| crystal | space group | system | functional | result |
|---|---|---|---|---|
| SnGeSi₂O₈ | P2/m | - | PET-OMAD-S (machine-learned potential) | volume 9 Å³ per atom |
| TaVSn₂ | I4mm | - | vdW-DF3-opt1 | density of states within about 0.4 eV of the Fermi level 0.801 states/eV per atom; energy of mixing from VSn and TaSn in the I4/mmm structure 16.94 meV/atom |
| MnFe₂Co₃ | P4/mmm | +2.4% equibiaxial strain in (110) | LDA | density of states within about 0.2 eV of the Fermi level 0.344 states/eV per atom; spin polarisation near the Fermi level 8.83 %; largest spin moment on one atom 3.420 μB |
| PbGeP₂ | I4̄2d | - | LDA | density of states within about 0.4 eV of the Fermi level 0.118 states/eV per atom |